Calculated properties

Crystal, Space group, Case, Theory, Result
trigonal InCdGaF6, "P312, #149", +1.2% biaxial strain in the (0001) plane, PBEsol, energy relative to the unstrained structure 1.347 meV per atom; mean in-plane stress (negative in compression) 1.071 GPa
trigonal ordered Ga0.25Al0.75As0.5Sb0.5, "P3m1, #156", +1.12% shear strain between [0001] and [11-20], r2SCAN, energy relative to the unstrained structure 0.302 meV per atom; shearing stress 0.331 GPa
cinnabar-type HgO, -, +3% biaxial strain in the (11-20) plane, BLYP+D3, energy relative to the unstrained structure 10.82 meV per atom; mean in-plane stress (negative in compression) 3.480 GPa
monoclinic Hf2GeS4Se2, "Cm, #8", -1.5% uniaxial strain along [010], rVV10, energy relative to the unstrained structure 1.911 meV per atom; uniaxial tensile stress (negative in compression) -1.727 GPa
MgHf3N4, Pm-3m, +3.6% shear strain between [001] and [110], PET-OMAD-S (machine-learned potential), energy relative to the unstrained structure 7.177 meV per atom; shearing stress 5.796 GPa
Cu3PSe4, P-43m, +0.5% biaxial strain in the (001) plane, SevenNet-l3i5 (machine-learned potential), energy relative to the unstrained structure 0.166 meV per atom; mean in-plane stress (negative in compression) 0.250 GPa
cubic Co2FeAl, "Fm-3m, #225", +1.5% uniaxial strain along [111], EAM (force field), energy relative to the unstrained structure 1.971 meV per atom; uniaxial tensile stress (negative in compression) 3.355 GPa
orthorhombic PtGe, -, +1.5% biaxial strain in the (100) plane, SevenNet-0 (machine-learned potential), energy relative to the unstrained structure 1.920 meV per atom; mean in-plane stress (negative in compression) 1.214 GPa
zinc-blende HgTe, -, -1.5% uniaxial strain along [110], PET-MAD-S 1.6 (machine-learned potential), energy relative to the unstrained structure 0.802 meV per atom; uniaxial tensile stress (negative in compression) -0.477 GPa
tetragonal ordered Cs0.5K0.5MgSb0.25As0.75, "I4mm, #107", "+1.5% biaxial strain in the (001) plane, other dimensions held", optB88-vdW, energy relative to the unstrained structure 2.672 meV per atom; mean in-plane stress (negative in compression) 0.925 GPa
rhombohedral In3Ga4P6As, "R3m, #160", -3% biaxial strain in the (0001) plane, r2SCAN, energy relative to the unstrained structure 22.46 meV per atom; mean in-plane stress (negative in compression) -5.469 GPa
tetragonal Pb4CdS3Se2, "I4mm, #107", +0.75% biaxial strain in the (110) plane, r2SCAN, energy relative to the unstrained structure 1.143 meV per atom; mean in-plane stress (negative in compression) 0.889 GPa
A15 V3Au, Pm-3n, -2.4% biaxial strain in the (001) plane, MACE-MPA-0 (machine-learned potential), energy relative to the unstrained structure 11.58 meV per atom; mean in-plane stress (negative in compression) -6.547 GPa
monoclinic Y2C3N6, "C2/m, #12", -1.5% biaxial strain in the (001) plane, PET-OMAD-S (machine-learned potential), energy relative to the unstrained structure 2.840 meV per atom; mean in-plane stress (negative in compression) -2.495 GPa
zinc-blende CdS, F-43m, +1% uniaxial strain along [001], r2SCAN, energy relative to the unstrained structure 0.201 meV per atom; uniaxial tensile stress (negative in compression) 0.274 GPa
TiSiC2, R3m, +1% biaxial strain in the (0001) plane, rev-vdW-DF2, energy relative to the unstrained structure 2.777 meV per atom; mean in-plane stress (negative in compression) 3.815 GPa